r2SCAN+rVV10 gives the reaction MoF6 → MoF5* + F* at a full inhibitor layer of aniline (bound by aniline → C6H6N* + ½ H2; 2.7 per nm²), less one molecule per cell, on bare W(110) surface (1.48 nm² cell) (remark: an unconfirmed saddle) a Bader charge on the reacting Mo atom in the transition state of 2.02 e and a Bader charge on the reacting F atom in the transition state of -0.75 e.